- Y2IrNi (space group Amm2), (010) surface, 5.8 Å film: HSE12s theoretical band gap 0.00 eV
- Y₂Nb₂C₃ (space group P1̄, #2): PBEsol near-Fermi-level density of states (DOS, window half-width ≈ 0.4 eV) 0.481 states/eV per atom
- Co₂Os₂Ga (space group Cm, #8): PBEsol+SOC near-Fermi-level density of states (DOS, window half-width ≈ 0.4 eV) 1.106 states/eV per atom, mixing enthalpy with respect to I4/m Os₄Ga and I4/m Co₄Ga -12.92 meV atom⁻¹
- Ta2Co3Cu3 (space group Cm), (010) surface, 9.0 Å film: HISS (remark: doubtful: it includes the strain energy of another functional's geometry) γ_surf 2.73 J/m^2
- Ag2HgGeTe4 (space group I-42m), (100) surface, 9.5 Å film: HSE12s theoretical band gap 0.64 eV
- B1 strontium monosulfide (110), 10.6 Å slab: HISS (remark: doubtful: it includes the strain energy of another functional's geometry) γ_surf 0.93 J/m^2
- LaZn2As2 (space group P-3m1), (11-20) surface, 8.5 Å film: vdW-DF2 near-Fermi-level density of states (DOS, window half-width ≈ 0.2 eV) 0.569 states/eV per atom
- ZrMo₂ReS₈ (space group Pmm2, #25), In incorporated on the Mo sublattice (InMo) (site 2 of 2), 1/4 substitution: HISS near-Fermi-level density of states (DOS, window half-width ≈ 0.4 eV) 0.225 states/eV per atom
- NiCu₂Al (space group I4̄m2, #119): LDA near-Fermi-level density of states (DOS, window half-width ≈ 0.2 eV) 0.419 states/eV per atom, average band velocity magnitude at E_F 6.694 10⁵ m/s, arithmetic mean of the Voigt and Reuss shear moduli 67.10 GPa, Young's modulus (Voigt–Reuss–Hill average) 180.0 GPa, stiffness matrix element C11 232.4 GPa, stiffness matrix element C12 152.4 GPa
- Lu₃TaO₇ (space group C222₁, #20), Pb incorporated on the Lu sublattice (PbLu) (7-fold site), 1/12 substitution: DD-RSH-CAM theoretical energy separation between the highest filled and lowest empty states 2.345 eV, total magnetic moment per cell 1 Bohr magnetons, maximum atom-resolved spin moment 0.268 Bohr magnetons
- Rh3Al2Pt22 (space group Fmm2), middle pair: MACE-MPA-0 (machine-learned potential) binding energy E_b of the defect pair (negative for attraction) 0.155 eV
- Ru₅Pt (112̄0) (space group P6̄m2, #187), 6.8 Å slab: HSE06 theoretical band gap 0.00 eV
- Pd₇Te (space group Fm3̄m, #225), Pt incorporated on the Pd sublattice (PtPd) (next to 10 Pd and 2 Te), x_Pt = 14.3%: rMS-RPBEl near-Fermi-level density of states (DOS, window half-width ≈ 0.4 eV) 1.167 states/eV per atom
- TiMnIrGe (space group F4̄3m, #216): PBEsol lattice constant a 5.940 Å, volumetric mass density 11.65 g/cc, ⟨d_NN⟩ 2.572 Å, shortest nearest-neighbor distance 2.572 Å
- Ta₃WMo₂ (101) (space group P4/mmm, #123), 6.1 Å slab: HSE06 (remark: doubtful: it includes the strain energy of another functional's geometry) γ_surf 3.44 J/m^2
- Cs₂TlSb (010) (space group Imm2, #44), 9.4 Å slab: r2SCAN theoretical band gap 0.32 eV